RuAl (Pm-3m), in uniaxial strain normal to (111), lateral lattice held; DFT (r2SCAN) (remark: run without spin, though a magnetic state lies lower at the highest stress; past the first instability in r2SCAN); Ru-Al bond length (most elongated bond of this type) under a tensile strain of 36% 3.511 angstrom; Ru-Al bond length (most elongated bond of this type) under a tensile strain of 39% 3.588 angstrom; Ru-Al bond length (most elongated bond of this type) under a tensile strain of 42% 3.666 angstrom